amorphous-phase Ga2O3, Ga atom (neighbours O at 1.93, 1.94, 1.98, 2.03 and 2.12 Å; nearest metal Ga at 2.99 Å; 4.5 Å from the defect) at an O vacancy (charge +1; the missing O was bonded to 3 Ga; nearest metals Ga at 1.7 Å, Ga at 1.9 Å, Ga at 2.1 Å, Ga at 3.0 Å and Ga at 3.5 Å) / LAK on r2SCAN geometries (remark: a learned potential made the glass; this form is never the stable one in HSE06) / s-orbital spin population in the atom's PAW sphere: 0.004 electrons / atomic p spin population (PAW sphere): 0.005 electrons / l = 2 spin population in the atom's PAW augmentation sphere: 0.001 electrons
amorphous InGaZnO4 generated with a cooling rate of 270 K/ps, O atom (of those within 4 Å) whose 1s level changes most at an O vacancy (charge 0) / LAK ΔSCF on r2SCAN geometries (remark: not checked against measurements; a learned potential made the glass; some sites may ionize in a larger cell; some sites aren't minima in HSE06; some sites include a lasting rearrangement of the glass) / mean O 1s core-level binding-energy shift over 32 sites (relative to the O mean in the defect-free film): -0.08 eV / O 1s binding energy minus its mean over O atoms in the defect-free film, lowest of 32 sites: -1.04 eV / highest O 1s core-level shift among 32 sites, relative to the mean O 1s binding energy of the defect-free film: 0.71 eV / site-to-site variation (1σ) in the O 1s core-level shift across 32 sites: 0.46 eV / O 1s core-level shift (CLS) from the mean O 1s binding energy of the defect-free film, averaged over the 3 sites with 2 Ga and 1 Zn nearest neighbours: 0.18 eV / ΔEB(O 1s) relative to the O average in the defect-free film (mean of the 3 sites coordinated to 2 In, 1 Ga and 1 Zn): -0.16 eV